First-principles data

According to a learned potential, harmonic, on a structure that the potential relaxed and DFT didn't, Ta2VO6 (P42/mnm) has a lowest Γ-point optical phonon frequency from a machine-learned potential (negative if imaginary) of 35 cm^-1, a highest zone-centre mode wavenumber from an ML force field neglecting LO/TO splitting of 862 cm^-1, a minimum phonon frequency over cell-doubling q-points with a machine-learned interatomic potential (negative values denote imaginary frequencies) of 26 cm^-1, a MLIP minimum phonon frequency ω_min (negative if imaginary, otherwise 0) of 0 cm^-1, a phonon ω_max (MLIP) of 862 cm^-1 and an average phonon frequency from a machine-learning interatomic potential of 373 cm^-1.